DFT results

[PET-OMat-S (machine-learned potential)] w-BN, -2.4% uniaxial strain along [1-100]: E_strained − E_unstrained = 9.787 meV atom⁻¹, uniaxial tensile stress (negative in compression) = -22.31 GPa
[GFN1-xTB (tight binding)] Ag2PbBr4 (space group C2/m, No. 12), -0.75% biaxial strain in the (010) plane (remark: doubtful: it relaxed to a cell whose proportions differ from the given one's by over 8%): E_strained − E_unstrained = 0.355 meV atom⁻¹, mean in-plane stress (negative in compression) = -0.256 GPa
[r²SCAN+D3(BJ)-ATM] antifluorite Li2O, +1.6% biaxial strain in the (110) plane: E_strained − E_unstrained = 2.601 meV atom⁻¹, mean in-plane stress (negative in compression) = 3.233 GPa
[PET-OMat-S (machine-learned potential)] Ba2BiNbO6 (space group R-3), -1% biaxial strain in the (0001) plane: E_strained − E_unstrained = 2.121 meV atom⁻¹, mean in-plane stress (negative in compression) = -2.076 GPa
[MACE-MPA-0 (machine-learned potential)] CrSi2-type TaGe2, +0.75% shear strain between [0001] and [1-100]: E_strained − E_unstrained = 0.295 meV atom⁻¹, σ_shear = 0.775 GPa
[PET-OMat-S (machine-learned potential)] W2AlGaS8 (space group Cm, No. 8), +4.5% shear strain between [010] and [100]: E_strained − E_unstrained = 4.042 meV atom⁻¹, σ_shear = 1.500 GPa
[PET-OMat-S (machine-learned potential)] 3C-SiC, +0.75% shear strain between [110] and [001]: E_strained − E_unstrained = 0.433 meV atom⁻¹, σ_shear = 1.762 GPa
[LDA] Mg2LaZn2 (space group I4/mmm), -3% biaxial strain in the (110) plane (remark: doubtful): E_strained − E_unstrained = 12.28 meV atom⁻¹